Simulation summary

With r²SCAN, we obtain for a neutral Ti vacancy defect in TiTaN2 (I41/amd, no. 141) (with pure titanium as the reservoir for the removed atom) (remark: not checked against measurements; the real crystal is probably full of vacancies, unlike this ideal one) an E_form of 0.96 eV.